crystal & case & theory & remark & C44 [GPa] & C55 [GPa] & C66 [GPa] \\
\hline
Pca2₁ ZrO₂ with 6.25% Si on the cation sites & coherently strained (001) film, -1% biaxial, disorder represented by one Zr₃₀Si₂O₆₄ quasirandom cell, single ferroelectric domain, 1-axis long, 3-axis parallel to the fluorite-referenced polarization & r2SCAN+rVV10 & not checked against measurements & 77 & 39 & 97 \\
polar o-Hf₀.₅Zr₀.₅O₂ with 18.8% of the cations replaced by Bi and 4.69% of the O sites left vacant as compensation & unstressed, one Hf₁₃Zr₁₃Bi₆O₆₁ special quasi-random structure, single-domain, long axis labelled 1, positive 3 along the polarization relative to the fluorite parent phase & r2SCAN+rVV10 & not checked against measurements & 64 & 62 & 67 \\
polar o-HfO₂ with 3.12% of the cations replaced by Mn and 1.56% of the O sites left vacant as compensation & unstressed, one Hf₃₁MnO₆₃ special quasi-random structure, single-domain, long axis labelled 1, positive 3 along the polarization relative to the fluorite parent phase & hybrid DFT (HSE06) & not checked against measurements & 92 & 83 & 124 \\
polar o-HfO₂ with 6.25% of the cations replaced by Cr and 1.56% of the O sites left vacant as compensation & unstressed, one Hf₃₀Cr₂O₆₃ special quasi-random structure, single-domain, long axis labelled 1, positive 3 along the polarization relative to the fluorite parent phase & r2SCAN+rVV10 & not checked against measurements & 94 & 85 & 131 \\